First-principles data

formula	symmetry	functional	result
CdK$_2$O$_6$Se$_2$	R-3m	DFT-r2SCAN	formation energy from the elements -1.41 eV atom⁻¹
NiO$_6$Ta$_2$	P4$_2$/mnm	r2SCAN+U	⟨V$_{Bader}$⟩(Ni) 8.9 Å3; ⟨V$_{Bader}$⟩(Ta) 8.9 Å3; ⟨V$_{Bader}$⟩(O) 12.5 Å3
FeGa$_8$Sc$_2$	P4/mmm	DFT-r2SCAN	B$_0$ 89 GPa
Au$_4$Ga$_8$SiSr	P4mm	DFT-r2SCAN	C$_{11}$ 106 GPa; C$_{12}$ 67.0 GPa; C$_{13}$ 74.3 GPa; C$_{33}$ 109 GPa; C$_{44}$ 32.3 GPa; C$_{66}$ 16.4 GPa